First-principles data

We ran transition-state theory on PBE0-D3(BJ) on the gas-phase reaction B(OtBu)3 + H2O → B(OH)(OtBu)2 + tBuOH (remark: not checked against measurements; the barrier from the reactants' complex may be much higher) and found that its log10 of the rate per molecule in s⁻¹ under 100 Pa of the co-reactant (200 °C) is -8.0, its log10 of the rate per molecule in s⁻¹ under 100 Pa of the co-reactant (300 °C) is -6.2 and its log10 of the rate per molecule in s⁻¹ under 100 Pa of the co-reactant (400 °C) is -4.9.
When the gas-phase reaction NiBr2 + NH3 → NiBr(NH2) + HBr is calculated with transition-state theory on ωB97M(2)//PBE0-D3(BJ) (remark: not checked against measurements; the saddle lies below the separated products; the barrier from the reactants' complex may be much higher), the log10 of the rate per molecule in s⁻¹ under 100 Pa of the co-reactant (200 °C) is -6.3, the log10 of the rate per molecule in s⁻¹ under 100 Pa of the co-reactant (300 °C) is -4.5 and the log10 of the rate per molecule in s⁻¹ under 100 Pa of the co-reactant (400 °C) is -3.2.
We ran transition-state theory on CCSD(T)//PBE0-D3(BJ) on the gas-phase reaction SbEt3 + H2O → SbEt2(OH) + C2H6 (remark: not checked against measurements; the barrier from the reactants' complex may be much higher) and found that its log10 of the rate per molecule in s⁻¹ under 100 Pa of the co-reactant (200 °C) is -19.0, its log10 of the rate per molecule in s⁻¹ under 100 Pa of the co-reactant (300 °C) is -15.2 and its log10 of the rate per molecule in s⁻¹ under 100 Pa of the co-reactant (400 °C) is -12.5.
We ran transition-state theory on r2SCAN-D4//PBE0-D3(BJ) on the gas-phase reaction Ru(hfac)3 + H2O → Ru(OH)(hfac)2 + Hhfac (hfac: hexafluoroacetylacetonato) (remark: not checked against measurements; the saddle lies below the separated products; a lower saddle may have been missed; the barrier from the reactants' complex may be much higher) and found that its log10 of the rate per molecule in s⁻¹ under 100 Pa of the co-reactant (200 °C) is -9.4, its log10 of the rate per molecule in s⁻¹ under 100 Pa of the co-reactant (300 °C) is -7.3 and its log10 of the rate per molecule in s⁻¹ under 100 Pa of the co-reactant (400 °C) is -5.9.
We ran transition-state theory on r2SCAN-D4//PBE0-D3(BJ) on the gas-phase reaction NiCp2 + HF → NiCpF + CpH (remark: not checked against measurements; the saddle lies below the separated products; the barrier from the reactants' complex may be much higher) and found that its log10 of the rate per molecule in s⁻¹ under 100 Pa of the co-reactant (200 °C) is -1.7, its log10 of the rate per molecule in s⁻¹ under 100 Pa of the co-reactant (300 °C) is -0.7 and its log10 of the rate per molecule in s⁻¹ under 100 Pa of the co-reactant (400 °C) is 0.0.
We ran transition-state theory on r2SCAN-D4//PBE0-D3(BJ) on the gas-phase reaction Hf(OEt)4 + HF → HfF(OEt)3 + EtOH (remark: not checked against measurements; the saddle lies below the separated products; the reactants first form a complex; the barrier from the reactants' complex may be much higher; at the collision or kT/h limit) and found that its log10 of the rate per molecule in s⁻¹ under 100 Pa of the co-reactant (200 °C) is 6.9.
When the gas-phase reaction RuCpEt(CO)2 + HF → RuEtF(CO)2 + CpH is calculated with transition-state theory on ωB97M(2)//PBE0-D3(BJ) (remark: not checked against measurements; the saddle lies below the separated products; the barrier from the reactants' complex may be much higher), the log10 of the rate per molecule in s⁻¹ under 100 Pa of the co-reactant (200 °C) is -11.0, the log10 of the rate per molecule in s⁻¹ under 100 Pa of the co-reactant (300 °C) is -8.6 and the log10 of the rate per molecule in s⁻¹ under 100 Pa of the co-reactant (400 °C) is -7.0.
When the gas-phase reaction SiH2Br2 + H2O → SiHBr2(OH) + H2 is calculated with transition-state theory on ωB97M(2)//PBE0-D3(BJ) (remark: not checked against measurements; the barrier from the reactants' complex may be much higher), the log10 of the rate per molecule in s⁻¹ under 100 Pa of the co-reactant (200 °C) is -13.0, the log10 of the rate per molecule in s⁻¹ under 100 Pa of the co-reactant (300 °C) is -10.3 and the log10 of the rate per molecule in s⁻¹ under 100 Pa of the co-reactant (400 °C) is -8.3.